First-principles data

Within PBE, a Cd dopant on an In site (Cd_{In}) (site 2 of 2) in Ga2InN3 in R3, rhombohedral (site fraction 1/4) is found to have a computed widest gap in the density of states around EF of 0.609 eV and a computed ε(lowest unoccupied) − ε(highest occupied) of 0.000 eV. Within TPSS, Bi2FeAlO6 in R3 is found to have a computed widest gap in the density of states around EF of 1.147 eV and a computed ε(lowest unoccupied) − ε(highest occupied) of 1.147 eV.